Compound & Space group & System & Functional & Remark & Result \\
\hline
FeYO3 & P63/mmc & +4.5% biaxial strain in the (0001) plane, other dimensions held & r²SCAN & not the ground state & ⟨dNN⟩ 2.057 Å; d_min(Y–first shell) 2.350 Å; distance from Y to its farthest first-shell neighbor 2.350 Å \\
Ga2S3 & P-3m1 & on the lattice of In2S3 & PBE+D3(BJ) & - & ⟨dNN⟩ 2.502 Å; mean Ga-site bond distance (CN = 6) 2.602 Å \\
ScGa2AlO6 & R3 & +1.2% shear strain between [11-20] and [1-100] & GGA-PBE & - & ⟨dNN⟩ 1.940 Å; d_min(Sc–first shell) 2.042 Å; distance from Sc to its farthest first-shell neighbor 2.209 Å \\
Zn2SnGeO6 & R3 & +1.6% biaxial strain in the (10-10) plane, other dimensions held & GGA-PBEsol & - & ⟨dNN⟩ 1.961 Å; d_min(Sn–first shell) 2.055 Å; distance from Sn to its farthest first-shell neighbor 2.156 Å \\
HfVCN & I-4m2 & on the lattice of TiHfCN & r²SCAN & - & ⟨dNN⟩ 2.157 Å; mean V-site bond distance (CN = 6) 2.230 Å \\
AlIn2Sb3 & I-4m2 & +1% biaxial strain in the (001) plane, other dimensions held & r²SCAN & - & ⟨dNN⟩ 2.782 Å; d_min(Al–first shell) 2.726 Å; distance from Al to its farthest first-shell neighbor 2.726 Å \\
Nb2BiAuO6 & Pmm2 & on the lattice of AuBiV2O6 & GGA-PBEsol & - & ⟨dNN⟩ 2.068 Å; mean Nb-site bond distance (CN = 5) 1.965 Å \\
Lu2YSc3O9 & P3m1 & on the lattice of La2YSc3O9 & r²SCAN & - & ⟨dNN⟩ 2.232 Å; mean Lu-site bond distance (CN = 7) 2.381 Å \\